Q: What does rev-vdW-DF2 give for the SiH<sub>3</sub>OC(CF<sub>3</sub>)(CHC(CF<sub>3</sub>)(O)) adsorbate on Ir(111) (remark: some starts fell apart, so it may be short-lived)?
A: The longest O–C bond in the adsorbed species is 1.32 angstrom, the max. C-C bond length (adsorbate) is 1.56 angstrom, the length of the O–Si bond in the adsorbed state is 1.71 angstrom, the longest Si–H bond in the adsorbed species is 1.49 angstrom and the longest C–F bond in the adsorbed species is 1.36 angstrom.